Computed values

DFT-r2SCAN run on C6 Lu5 Sc3 (P1) (remark: doubtful) finished: electron effective mass m* = 0.22 m0
DFT-r2SCAN run on As1 F4 K1 (C2) finished: photon energy at which the absorption coefficient reaches 10 μm⁻¹ = 5.529 eV, R(589 nm) = 4.485 %, index of refraction at 589 nm = 1.537, extinction coefficient k at 589 nm = 0.000, index of refraction at 193 nm = 1.608, extinction coefficient k at 193 nm = 0.159
TM run on InSn2 (I4/mmm), (001) surface, 14.7 Å film (remark: doubtful: the cell isn't fully relaxed) finished: specific surface energy = 0.55 J m⁻²
DFT-PBEsol run on Si (C2/m), (110) surface, 10.8 Å film, hydrogen-capped finished: surface energy referenced to the bulk and molecular H₂ = 0.132 J m⁻²
r2SCAN+SOC run on YRuIrSi2 (I-4m2) finished: formation energy per atom = -1.11 eV per atom
MACE-MPA-0 (machine-learned potential) run on S3 Se1 Ta8 (I4mm) (remark: doubtful: it includes the strain energy of another functional's geometry) finished: formation energy per atom = -0.54 eV per atom
DFT-r2SCAN run on Al1 Ni2 P1 (010) (P2₁/c), slab thickness = 8.2 Å finished: density of states N(E) averaged over approximately E_F ± 0.2 eV = 0.494 states/eV per atom
DFT (LDA) run on VNiGa (I4mm) finished: density of states N(E) averaged over approximately E_F ± 0.2 eV = 0.697 states/eV per atom, mean magnitude of the group velocity on the Fermi surface = 2.802 10⁵ m/s
DFT-r2SCAN run on C1 N1 Sc4 (P2/m), C_N⁰ center, periodic cell with 24 atoms finished: density of states N(E) averaged over approximately E_F ± 0.4 eV = 0.674 states/eV per atom
DFT-HSE06 run on Cd1 Mg1 Te5 Zn3 (11-20) (R3m), slab thickness = 6.6 Å finished: calculated energy gap = 2.49 eV
HISS run on Al4 Pt4 Sr3 (I-42m) finished: density of states N(E) averaged over approximately E_F ± 0.4 eV = 0.344 states/eV per atom
r2SCAN+SOC run on Cd1 Hg1 Se4 Zn2 (Pmm2), Va_Cd⁰ center, 32-atom cell, μ_i = μ_i(pure element) (remark: doubtful: it includes the strain energy of another functional's geometry) finished: formation energy E_f = 3.38 eV
DFT-HSE06 run on Ag1 Ni2 Te3 (P-3m1), Va_Ag⁰ center, periodic cell with 36 atoms finished: density of states N(E) averaged over approximately E_F ± 0.4 eV = 0.198 states/eV per atom
mBEEF run on Br1 Cl1 Zr1 (P2₁/m) (remark: doubtful: it includes the strain energy of another functional's geometry) finished: formation energy per atom = -1.64 eV per atom
DFT-PBEsol run on La1 Pt1 (Cmcm), La_Pt⁰ center, periodic cell with 24 atoms finished: density of states N(E) averaged over approximately E_F ± 0.4 eV = 0.756 states/eV per atom
DFT-r2SCAN run on Cs4 O4 Rh1 (I4/m), F_O center, 1 in every 16 substituted (remark: not the ground state; doubtful: two programs disagree under PBEsol) finished: net spin magnetic moment per cell = 9 Bohr magnetons
GW (G0W0 from PBEsol) run on Bi1 K1 S1 Se1 (Cm) finished: calculated energy gap = 1.94 eV
DFT-r2SCAN run on Ba1 Ge2 Pd1 (R-3m) finished: mean atomic volume = 23.9 Å³ per atom
DFT-HSE06 run on Mg2 Pd1 (100) (I4/mcm), slab thickness = 9.5 Å finished: WF = 3.32 eV
DFT-HSE06 run on Fe1 Sb3 Zr5 (P6₃/mcm), Sn_Sb center, 1 in every 12 substituted finished: density of states N(E) averaged over approximately E_F ± 0.4 eV = 0.489 states/eV per atom, spin polarisation near the Fermi level = 12.48 %, net spin magnetic moment per cell = 6.162 Bohr magnetons, maximum local spin moment = 2.522 Bohr magnetons
HSE03 run on Ge3 Pt6 Si1 (010) (Amm2), slab thickness = 3.5 Å finished: calculated energy gap = 0.35 eV
r2SCAN+rVV10 run on Au2Ag6Sb (Immm), (010) surface, 17.4 Å film finished: WF = 4.14 eV
MACE-MPA-0 (machine-learned potential) run on Rh1 Y3 Zn2 (P4/mmm), Zn_Y⁰ center (14-fold site), 24-atom cell, μ_i = μ_i(pure element) finished: formation energy E_f = 0.95 eV
SevenNet-0 (machine-learned potential) run on Fe2Co5Ge (Pbam), Si substituting for Ge, 1 in 4 finished: energy of substitution = -0.73 eV
DFT-HSE06 run on Al3 Ir1 Rh2 (101) (P4/mmm), slab thickness = 11.3 Å finished: WF = 3.89 eV
MS1 run on Fe2 La1 Si1, (11-20) film, about 8 Å thick, orientation given in the ordered crystal's axes, with osmium in place of the outermost iron finished: WF = 3.64 eV
optB88-vdW run on S2 Ti1 (I4₁/amd), Se_S center, 1 in every 32 substituted (remark: doubtful: it includes the strain energy of another functional's geometry) finished: energy of substitution = 0.55 eV
DFT (LDA) run on TiNiAg (I4mm), (110) surface, 8.9 Å film finished: density of states N(E) averaged over approximately E_F ± 0.2 eV = 0.585 states/eV per atom
DFT-HSE06 run on Bi1 Ca2 F1 (001) (P2₁/c), slab thickness = 6.9 Å finished: calculated lowest direct bandgap = 1.468 eV
r2SCAN+SOC run on Pt1 Rh2 S4 (I4₁/amd), Bi_S center, 1 in every 16 substituted (remark: doubtful: it includes the strain energy of another functional's geometry) finished: energy of substitution = 1.35 eV
rev-vdW-DF2 run on Al3 As8 Ga2 In3 (Cm), Sn_Al center (site 1 of 3), 1 in every 9 substituted (remark: doubtful: it includes the strain energy of another functional's geometry) finished: energy of substitution = 1.37 eV
DFT-r2SCAN run on Al5 Ni3 Ru3 Ta1 (P4mm) finished: density of states N(E) averaged over approximately E_F ± 0.4 eV = 0.491 states/eV per atom